CaNb2O6 (C2/m) by HSE06 -> calculated smallest direct gap 5.369 eV, hole mass (harmonic mean over directions) 1.379 m_e, shear modulus (Hill average) 52.67 GPa, Young's modulus (Hill average) 134.9 GPa, Poisson's ratio (Hill average) 0.280, longitudinal speed of sound in a polycrystal 6.327 km/s
SnGeSi3 (#160) by HSE06 -> calculated smallest direct gap 0.310 eV
Pb5S2Se2Te (#160) by optB88-vdW -> calculated smallest direct gap 0.513 eV
GaAlPSb (P-4m2) by LDA+SOC (remark: doubtful: the gap is so narrow that the bands may be crossed or inverted) -> calculated smallest direct gap 0.110 eV
AlP (aluminum phosphide) (#136), -1.5% strain applied along the [001] axis by HSE06 -> calculated smallest direct gap 2.854 eV; vs experimental value: unstrained AlP (zincblende, F-43m): smallest direct gap 3.62 eV (300 K, excitonic gap, photoluminescence)
MgCd5Te6 (#21) by RS-DDH -> calculated smallest direct gap 1.817 eV
MgLa2SiO6 (#87), (001) plane strained biaxially by -2.4% by DD-r2SCANH+SOC -> calculated smallest direct gap 5.689 eV
GaAlN2 (#115), +1.6% biaxial strain in (001), no Poisson relaxation by HSE06 -> calculated smallest direct gap 3.873 eV, energy relative to the unstrained cell 7.680 meV/atom, mean in-plane stress, positive in tension 6.829 GPa
Y2Ge2O7 (yttrium pyrogermanate) (#12), (001) plane strained biaxially by -1% by GW (G0W0 from r2SCAN) -> calculated smallest direct gap 6.550 eV
Cs4SSe (P4/mmm) by HSE06 -> calculated smallest direct gap 2.736 eV
rock-salt PbSe (Fm-3m), +4.5% shear strain between [110] and [001] by GW (G0W0 from HSE06) -> calculated smallest direct gap 0.906 eV; vs experimental value: unstrained PbSe (rocksalt, Fm-3m): smallest direct gap 0.29 eV (300 K, direct)
FeAs2 (iron diarsenide) (#58) by HSEsol (remark: doubtful: the k-points may have missed a band edge, or a crossing of bands) -> calculated smallest direct gap 1.696 eV